Np2Se5 (P42/nmc)
functional: DFT (r2SCAN)
density of states N(E) averaged over approximately E_F ± 0.4 eV: 0.628 states/eV per atom
spin polarization near the Fermi level: 79.10 %

Ag2CO3 (P21/m), -1% uniaxial strain along [001]
functional: DFT (LDA)
average electron effective mass: 0.77 m_0

tetragonal NiCo2W (P4/mmm), +1.2% uniaxial strain along [001]
functional: DFT (r2SCAN)
V/N: 11 Å^3/atom

S (I4/mmm)
functional: DFT (LDA)
calculated bandgap: 0.0 eV
experiment: S (native sulfur, Fddd): band gap = 2.6 eV (approximate)

monoclinic C8H8I4 (P21/c)
functional: HSE06+D3
average electron effective mass: 1.74 m_0

tetragonal PdPtHf4 (P4/mmm)
functional: DFT (r2SCAN)
calculated bandgap: 0.0 eV

rhombohedral InB4N2As3 (R3m)
functional: DFT (LDA)
remark: doubtful: it includes the strain energy of another functional's geometry
E_form: -0.1 eV per atom

V7Mo2 (C2/m), +2.25% biaxial strain in the (100) plane
functional: DFT (r2SCAN)
V/N: 14 Å^3/atom

monoclinic Sc3S4 (C2/m), -1.5% biaxial strain in the (010) plane
functional: TM
calculated bandgap: 0.0 eV

orthorhombic Mn2LaSi2N (Cmmm), +1% uniaxial strain along [100]
functional: DFT (PBEsol)
calculated bandgap: 0.0 eV

BaCaCu8P4 (C2/m)
functional: DFT (PBEsol)
V/N: 16 Å^3/atom

Mg2ZnO3 (I4/mmm), +1% biaxial strain in the (100) plane, other dimensions held
functional: MACE-MPA-0 (machine-learned potential)
E_strain: 2.308 meV atom⁻¹
mean in-plane stress (negative in compression): 3.672 GPa

rhombohedral Ga4AlNAs4 (R3m)
functional: DFT (r2SCAN)
V/N: 20 Å^3/atom

Pb2ZnSnTe4 (P4/mmm), at 1.5 GPa
functional: DFT (PBEsol)
calculated bandgap: 0.0 eV

trigonal Hg3Mn3S4Te2 (P3m1), on the lattice of Zn3Hg3S4Te2
functional: DFT (PBEsol)
magnetization M: 1.2 Bohr magnetons per atom

orthorhombic ordered Sn0.5Ge0.5Se0.5Te0.5 (Pmmm), at 4 GPa
functional: DFT (r2SCAN)
lattice parameter a: 5.880 Å
b lattice parameter: 5.886 Å
cell parameter along the c axis: 5.887 Å
density ρ: 6.487 g/cm³
mean distance to the closest neighbouring atom: 2.940 Å
min. Sn–1NN distance: 2.940 Å